Calculated properties

GW (G0W0@HSE06) gives MnNaPO5 (P-1) a computed smallest direct gap of 3.112 eV.

HSE predicts that the calcium cadmium oxide Ca2CdO3 (P-3m1) (same cell size and shape as Ca2MgO3) has a computed smallest direct gap of 4.770 eV and a hole mass (harmonic mean over directions) of 0.758 m_e.